{"formula": "gas-phase dissociation VCl3(SMe)⁺ → VCl2(SMe) + Cl⁺", "xc": "ωB97M-V//ωB97X-D3(BJ)", "remark": "not checked against measurements", "ΔE_diss(0 K) [eV]": 7.18}
{"formula": "surface step HI* + Br* → HBr* + I* on an Mo(110) slab carrying 6.2 preadsorbed Br atoms per nm²", "case": "periodic surface cell of 1.12 square nanometres", "xc": "RPBE//rev-vdW-DF2", "remark": "not checked against measurements", "reaction energy relative to isolated adsorbed species, without coadsorbate interactions [eV]": -0.05}